Formula, Case, Theory, Remark, Result
adsorbate-free Ni(111) surface, "ordered monolayer of the amine C12H27N (R-NH2 → RNH2*, R = dodecyl), 1-molecule cell, 3.85 molecules/nm²", r2SCAN+rVV10 on rev-vdW-DF2 geometries, not checked against measurements; uncertain by about 0.2 μB, "FM slab spin moment difference, coated minus uncoated -0.3 μB per molecule"
densified amorphous SiO2 network, "reaction Si-O + NH3 → Si-NH2 + H-O of one molecule with one Si-O bond, for one 1.63 Å Si–O bond selected for low product energy, attacked Si coordinated by 4 O, leaving O by 2 Si, Si–O–Si angle 138°", r2SCAN on r2SCAN+rVV10 geometries, "barely checked against measurements; the glass is a bond-switching model; probably about 0.2 eV too low, to judge by coupled cluster on molecules", TS energy (relative to the isolated molecule and bare glass) 1.37 eV
amorphous In-Zn oxide (In:Zn = 1:3), "O atom (bonded to 1 In and 3 Zn at 2.02 to 2.17 Å), defect-free, quenched sample 6", r2SCAN with semicore states, such values missed their lab check; a learned potential made the glass, ¹⁷O quadrupole coupling C_Q (eQV_zz/h) 3.23 MHz
"short-circuited CoSi2/o-Hf0.5Zr0.5O2/CoSi2 heterostructure (polar Pca2_1 phase, Si-terminated electrodes, all layers (001)-oriented)", "8 cation planes thick, ordered alloy, fluorite-type CoSi2 strained to fit the film, abrupt single-domain model, polarization counted from cubic fluorite, with 1/2 H added for each outermost cation at its top interface, polarized away from the top interface", PBEsol on r2SCAN+rVV10 geometries, not checked against measurements; the electrode is strained by up to 5.1%; includes any change in the interface's reconstruction, "energy of H addition to the stoichiometric interface, relative to H2 at 0 K, uncorrected -0.48 eV per H added"